DFT results

formula, symmetry, theory, shear modulus (VRH average) [GPa], Young's modulus E in the Hill approximation [GPa], elastic modulus C11 [GPa], elastic modulus C12 [GPa], elastic modulus C44 [GPa], ν_VRH
TiSe2, Fd-3m, r²SCAN, 27.27, 68.47, 73.92, 33.03, 33.07, 0.255